DFT results

Task: estimate the r2SCAN+U result for PbPuCl6 (R-3).
Answer: sizes of spin moments (with spin-orbit coupling, Pu) 3.69 μB and net spin moment (with spin-orbit coupling) 3.84 μB per formula unit

Task: estimate the r2SCAN+rVV10 result for Tl₂PaNpSe₄ (P2/m, no. 10).
Answer: sizes of spin moments (with spin-orbit coupling, Pa) 1.15 μB and sizes of spin moments (with spin-orbit coupling, Np) 3.65 μB

Q: What does r2SCAN+U give for NaTl₂CeI₆ (R3, no. 146)?
A: The sizes of spin moments (with spin-orbit coupling, Ce) is 1.02 μB and the net spin moment (with spin-orbit coupling) is 0.99 μB per formula unit.

Q: What does r2SCAN+rVV10 give for Hg₂TaV₂S₆ (P1̄, no. 2)?
A: The sizes of spin moments (with spin-orbit coupling, V) is 1.45 μB and the net spin moment (with spin-orbit coupling) is 3.40 μB per formula unit.

Task: estimate the r2SCAN result for Gd₂O₂Te (I4/mmm, no. 139).
Answer: sizes of spin moments (with spin-orbit coupling, Gd) 6.82 μB

Task: estimate the r2SCAN result for Ba₆Ca₂Ru₃TaO₁₈ (Cm, no. 8).
Answer: sizes of spin moments (with spin-orbit coupling, Ru) 1.43 μB

Task: estimate the r2SCAN+rVV10 result for CsEuMgTe₃ (Cmcm, no. 63).
Answer: sizes of spin moments (with spin-orbit coupling, Eu) 6.55 μB

Q: What does r2SCAN give for Sc₄AuZnC₂ (P6̄m2, no. 187)?
A: The sizes of spin moments (with spin-orbit coupling, Zn) is 0.18 μB and the net spin moment (with spin-orbit coupling) is 0.30 μB per formula unit.